Calculated properties

compound & space group & case & theory & result & experiment \\
\hline
ZrTiSi4 & F222 & - & PBE & lattice constant a 4.971 angstrom; unit-cell edge length b 8.513 angstrom; lattice constant c 8.791 angstrom & - \\
In2Al8P5Sb5 & Cm & - & r²SCAN & lattice constant a 21.73 angstrom; unit-cell edge length b 4.161 angstrom; lattice constant c 11.76 angstrom; theoretical density 3.926 g/cm3; mean nearest-neighbour distance 2.472 angstrom; conventional-cell β 105.8 deg & - \\
Sc$_{2}$InGaN$_{4}$ & #166 & Ga-site Si (SiGa), 1 in 4 & PBEsol & lattice constant a 3.153 angstrom; lattice constant c 30.41 angstrom; avg. dopant–NN distance (6 neighbors) 2.032 angstrom; relative variation of the volume per atom -1.335 % & - \\
Hf2Ti2CN3 & R3m & Zr substituting for Hf (next to 6 N), 12.5% Zr & PBEsol & lattice constant a 3.114 angstrom; lattice constant c 30.25 angstrom; avg. dopant–NN distance (6 neighbors) 2.239 angstrom; relative variation of the volume per atom 0.233 % & - \\
SnSi$_{3}$O$_{8}$ & #65 & O-site As (AsO) (next to 3 Si), 1 in 32 & PBEsol & lattice constant a 6.076 angstrom; unit-cell edge length b 6.475 angstrom; lattice constant c 5.701 angstrom; avg. dopant–NN distance (3 neighbors) 2.216 angstrom; relative variation of the volume per atom 5.221 % & - \\
In$_{2}$PSb & #160 & - & PBE & lattice constant a 4.450 angstrom; lattice constant c 21.91 angstrom; theoretical density 5.070 g/cm3; mean nearest-neighbour distance 2.659 angstrom; closest atom–atom distance 2.581 angstrom & - \\
SnGe$_{3}$ & #186 & - & PBEsol & lattice constant a 4.167 angstrom; lattice constant c 13.68 angstrom & - \\
InGa$_{5}$P$_{3}$As$_{3}$ & #8 & - & PBEsol & lattice constant a 13.19 angstrom; unit-cell edge length b 3.965 angstrom; lattice constant c 11.25 angstrom; conventional-cell β 115.2 deg & - \\
Hf$_{3}$TaNb$_{2}$N$_{6}$ & #156 & - & LDA & lattice constant a 3.015 angstrom; lattice constant c 16.28 angstrom & - \\
Ge$_{6}$Si$_{25}$P & #1 & - & r²SCAN & lattice constant a 7.732 angstrom; unit-cell edge length b 7.747 angstrom; lattice constant c 12.77 angstrom & - \\
HfZrSe$_{4}$ & #119 & - & PBEsol & lattice constant a 5.278 angstrom; lattice constant c 10.95 angstrom; theoretical density 6.379 g/cm3; mean nearest-neighbour distance 2.637 angstrom; closest atom–atom distance 2.633 angstrom & - \\
LaRu$_{4}$P$_{12}$ & #204 & - & r²SCAN & lattice constant a 8.085 angstrom & a = 8.06 Å (filled skutterudite, high-pressure synthesis) \\
RhAl3 & Pm-3m & Si substituting for Al, 1 in 24 & PBEsol & lattice constant a 3.841 angstrom; avg. dopant–NN distance (12 neighbors) 2.720 angstrom; relative variation of the volume per atom 0.003 % & - \\
Ge$_{3}$C & #156 & - & PBEsol & lattice constant a 3.603 angstrom; lattice constant c 12.21 angstrom & - \\
LaSc$_{2}$BiO$_{6}$ & #25 & - & PBEsol & lattice constant a 3.800 angstrom; unit-cell edge length b 7.747 angstrom; lattice constant c 4.980 angstrom; theoretical density 6.046 g/cm3; mean nearest-neighbour distance 2.070 angstrom; average nearest-neighbor distance around Sc (CN = 5) 2.036 angstrom & - \\
MgIn3 & Pm-3m & - & PBE & lattice constant a 4.662 angstrom; theoretical density 6.045 g/cm3; mean nearest-neighbour distance 3.296 angstrom; closest atom–atom distance 3.296 angstrom & a = 4.6 Å (L1_2 (AuCu3 type)) \\